Calculated properties

crystal; symmetry; system; functional; remark; result
VFe2ScN; P4/mmm, No. 123; -; r2SCAN meta-GGA; -; volume 12.3 Å³/atom
PdSe2F; C2221; +1% uniaxial strain along [100]; r2SCAN meta-GGA; -; volume 19.1 Å³/atom
WRh4; I4/m, No. 87; -; PET-OMat-S (machine-learned potential); -; "elastic constant C44 175.0 GPa; Poisson's ratio (Hill average) 0.278; longitudinal speed of sound in a polycrystal 5.587 km/s; transverse speed of sound in a polycrystal 3.100 km/s; elastic Debye temperature 422.9 K"
Ti3Fe6In2Ga; Immm; -; GGA-PBEsol; -; volume 12.9 Å³/atom
Y3C2; R-3m, No. 166; -; r2SCAN+rVV10; -; density of states within about 0.2 eV of the Fermi level 0.272 states/eV per atom
InGa3Al4As8; R3m, No. 160; in the unit cell of InGa3Al4P8; AM05; -; calculated band gap 0.74 eV
Ca3W2N6; I4/mmm; -2.4% biaxial strain in the (001) plane; r2SCAN meta-GGA; without LO-TO splitting; top optical phonon 924 cm-1
Mn2CoGa; F-43m; +3.6% biaxial strain in the (001) plane, other dimensions held; r2SCAN meta-GGA; -; "density of states within about 0.2 eV of the Fermi level 0.625 states/eV per atom; mean Fermi velocity 3.409 10⁵ m/s; spin polarisation near the Fermi level -29.81 %; largest spin moment on one atom 3.760 μB; energy relative to the unstrained cell 30.62 meV/atom; mean in-plane stress, positive in tension 9.122 GPa"